First-principles data

When BaAg2Ga (R-3m) is calculated with optB88-vdW, the computed band gap Eg is 0.00 eV.
When a hexagonal H₄NF(10-10) slab (d_slab = 11.3 Å) is calculated with r2SCAN+D3(BJ), the computed band gap Eg is 6.40 eV.
When an alpha-thorium silicate(110) slab (d_slab = 5.0 Å) is calculated with r2SCAN+D3(BJ)-ATM, the computed band gap Eg is 4.37 eV.
We ran WC on Si₃Ge₂C₃ (Cmm2, no. 35) and found that its computed band gap Eg is 0.00 eV.
We ran rev-vdW-DF2 on a Co₃V(100) slab (I4/mmm, no. 139) (d_slab = 5.2 Å) (remark: doubtful) and found that its computed band gap Eg is 0.00 eV.
When MgInPO5 (P21/c) is calculated with r2SCAN meta-GGA, the computed band gap Eg is 3.54 eV.
We ran HSE06 hybrid DFT on In₂CS (R3m, no. 160) and found that its computed band gap Eg is 0.30 eV.
When Co₂InLi₃O₆ (C2/m, no. 12) is calculated with revPBE, the computed band gap Eg is 0.84 eV.